Computed values

Q: What does r²SCAN+rVV10 with HSE06 band edges give for Sn vacancy in BaAg2SnSe4 (I222)?
A: The acceptor level (0/-) above Ev is 0.03 eV, the acceptor level (0/-) below Ec is 0.83 eV, the double acceptor level (-/2-) above Ev is 0.13 eV and the double acceptor level (-/2-) below Ec is 0.74 eV.

Q: What does HSE06 give for Li on Mg's site in MgSn2O5 (Cmcm) (remark: further charges may be stable)?
A: The transition level (+/-) above Ev is 1.39 eV and the transition level (+/-) below Ec is 2.22 eV.

Task: estimate the r²SCAN with HSE06 band edges result for interstitial O in PbTeO3 (P41) (remark: further charges may be stable).
Answer: transition level (2+/0) above Ev 0.65 eV, transition level (2+/0) below Ec 3.17 eV, transition level (0/2-) above Ev 2.32 eV and transition level (0/2-) below Ec 1.50 eV

Task: estimate the HSE06 result for a tellurium-on-germanium antisite in MgGeTeO6 (P-31c) (remark: further charges may be stable).
Answer: double donor level (2+/+) above Ev 3.13 eV, double donor level (2+/+) below Ec 1.60 eV, donor level (+/0) above Ev 3.17 eV and donor level (+/0) below Ec 1.56 eV

Task: estimate the r2SCAN result for a gallium-for-cadmium substitution neighboring a gallium-for-cadmium substitution in sphalerite-type cadmium telluride.
Answer: transition level (2+/0) above Ev 1.06 eV

Q: What does r²SCAN with HSE06 band edges give for a lithium interstitial defect in dicalcium stannide (Pnma)?
A: The donor level (+/0) above Ev is 0.39 eV and the donor level (+/0) below Ec is 0.01 eV.

Task: estimate the r²SCAN+rVV10 with HSE06 band edges result for Cd vacancy in CuCdAlTe3 (Cm).
Answer: acceptor level (0/-) above Ev 0.11 eV, acceptor level (0/-) below Ec 1.41 eV, double acceptor level (-/2-) above Ev 0.55 eV and double acceptor level (-/2-) below Ec 0.96 eV

Q: What does r²SCAN with HSE06 band edges give for a manganese-for-calcium substitution in Bi2CaO4 (C2/m) (remark: further charges may be stable)?
A: The double donor level (2+/+) above Ev is 1.83 eV, the double donor level (2+/+) below Ec is 1.08 eV, the donor level (+/0) above Ev is 1.94 eV and the donor level (+/0) below Ec is 0.97 eV.

Q: What does DD-RSH-CAM give for interstitial H in Mg2Te2O7 (Cm)?
A: The transition level (+/-) above Ev is 4.04 eV and the transition level (+/-) below Ec is 2.11 eV.

Q: What does HSE06 give for a strontium vacancy defect in Sr2OCN2 (R-3m)?
A: The double acceptor level (-/2-) above Ev is 0.96 eV and the double acceptor level (-/2-) below Ec is 3.96 eV.

Task: estimate the HSE06 result for a hydrogen interstitial defect in SnAu3P7 (P2_1/m) (remark: further charges may be stable).
Answer: transition level (+/-) above Ev 0.43 eV and transition level (+/-) below Ec 0.04 eV

Q: What does HSE06 give for a niobium-on-thulium antisite in NbTmBa2O6 (Fm-3m) (remark: further charges may be stable; 4f levels left out)?
A: The double donor level (2+/+) above Ev is 3.98 eV, the double donor level (2+/+) below Ec is 0.52 eV, the transition level (+/-) above Ev is 4.04 eV and the transition level (+/-) below Ec is 0.45 eV.